crystal  symmetry  system  method  remark  result
Ti3CrCN  Amm2, orthorhombic  spin-parallel state  r2SCAN meta-GGA  -  density of states within about 0.4 eV of the Fermi level 0.474 states/eV per atom; spin polarisation near the Fermi level -3.32 %; largest spin moment on one atom 1.304 μB
ReMo2PtTe8  P2/m, monoclinic  -  LDA (VWN)  -  density of states within about 0.4 eV of the Fermi level 0.839 states/eV per atom
C4H6Se4  P21/c, monoclinic  -  r2SCAN+D3(BJ)  doubtful: the cell's symmetry or starting geometry may have kept it from a lower structure  density of states within about 0.4 eV of the Fermi level 0.130 states/eV per atom; shear modulus (Hill average) 9.34 GPa; Young's modulus (Hill average) 23.80 GPa
AgCrTeF2  P4/mmm, tetragonal  collinear up-up-down state  SCAN+rVV10  -  density of states within about 0.4 eV of the Fermi level 0.225 states/eV per atom; spin polarisation near the Fermi level 5.64 %; largest spin moment on one atom 3.297 μB
Ti5Ir7  P-3m1, trigonal  using the Ti5Co7 cell parameters  r2SCAN meta-GGA  -  density of states within about 0.4 eV of the Fermi level 0.816 states/eV per atom
TiMnIrRu  F-43m, cubic  -  HSE03  -  density of states within about 0.4 eV of the Fermi level 0.533 states/eV per atom; spin polarisation near the Fermi level 63.78 %; largest spin moment on one atom 4.119 μB
Ni4Cu5Sn3  P3m1, trigonal  using the Ni4Cu5Al3 cell parameters  HSE03  -  density of states within about 0.4 eV of the Fermi level 0.291 states/eV per atom
Mo3Co4Ni5  P4/mmm, tetragonal  -1.5% uniaxial deformation along [110]  DFT-LDA  -  density of states within about 0.4 eV of the Fermi level 1.281 states/eV per atom
Nb2WReS8  Pm  -  rVV10  -  density of states within about 0.4 eV of the Fermi level 0.294 states/eV per atom; energy relative to the Pmm2 order with 0% unlike pairs -95.33 meV/atom
Cu2Sn3Pb  Pn-3m, cubic  -  SCAN+rVV10  doubtful  density of states within about 0.4 eV of the Fermi level 0.514 states/eV per atom
Ti3Ni4Ge4  Immm, orthorhombic  P = 6 GPa  SCAN+rVV10  doubtful: the average over energy may be far from the value at the Fermi level itself, and can even change the other way  density of states within about 0.4 eV of the Fermi level 0.522 states/eV per atom
Mn2IrCo2CuAl2  Fmm2, orthorhombic  -  DFT (PBEsol)  -  density of states within about 0.4 eV of the Fermi level 0.539 states/eV per atom; spin polarisation near the Fermi level 23.37 %; largest spin moment on one atom 3.031 μB; energy relative to the P-4m2 order with 100% unlike pairs -10.70 meV/atom
Nb3Fe8Zn  P3m1, trigonal  -  r2SCAN meta-GGA  not the ground state  density of states within about 0.4 eV of the Fermi level 0.796 states/eV per atom; spin polarisation near the Fermi level 4.80 %; largest spin moment on one atom 2.277 μB
Si13C  I-4m2, tetragonal  -  DFT-LDA  -  density of states within about 0.4 eV of the Fermi level 0.060 states/eV per atom
Mg3HfTi2Ag6  Cmmm  -1% uniaxial strain along [100]  r2SCAN meta-GGA  -  density of states within about 0.4 eV of the Fermi level 0.562 states/eV per atom; spin polarisation near the Fermi level 19.51 %; largest spin moment on one atom 1.135 μB; energy relative to the unstrained cell 0.343 meV/atom; uniaxial stress, positive in tension -0.595 GPa
CrPt2  I4/mmm, tetragonal  -  rSCAN  -  density of states within about 0.4 eV of the Fermi level 0.664 states/eV per atom; largest spin moment on one atom 2.954 μB
W2Pt2AlCu  P21/m, monoclinic  -3% isotropic strain within the (001) plane  BLYP  -  density of states within about 0.4 eV of the Fermi level 0.468 states/eV per atom
HfTiIn4Al6  I-42m, tetragonal  -  DFT (PBEsol)  -  density of states within about 0.4 eV of the Fermi level 0.493 states/eV per atom
NbW3S7Se  P3m1, trigonal  P = 4 GPa  rev-vdW-DF2  -  density of states within about 0.4 eV of the Fermi level 0.221 states/eV per atom
TaNb2Mo2W6  Cm, monoclinic  -1% isotropic strain within the (100) plane  r2SCAN+SOC  -  density of states within about 0.4 eV of the Fermi level 0.417 states/eV per atom
Sr2Ni2SnSi3  Cm, monoclinic  +0.75% uniaxial deformation along [100]  HSE06 hybrid DFT  -  density of states within about 0.4 eV of the Fermi level 0.321 states/eV per atom; energy relative to the unstrained cell 0.403 meV/atom; uniaxial stress, positive in tension 0.850 GPa
Nb8Sn3AuC4  Imm2, orthorhombic  P = 6 GPa  r2SCAN+SOC  -  density of states within about 0.4 eV of the Fermi level 0.473 states/eV per atom
InHBrI  P3m1, trigonal  -  TASK  -  density of states within about 0.4 eV of the Fermi level 0.167 states/eV per atom
Li2MgNi3H9  P-3m1, trigonal  +3% isotropic strain within the (0001) plane  rSCAN  -  density of states within about 0.4 eV of the Fermi level 0.139 states/eV per atom